DFT results

According to ωB97X-D3(BJ), gaseous GeCl3(acac)⁻ (doublet, anion of: (acetylacetonato)trichlorogermane) has a min ∠Cl-Ge-O of 86 °, a largest ∠Cl–Ge–O of 176 ° and a θ_O-Ge-O of 94 °.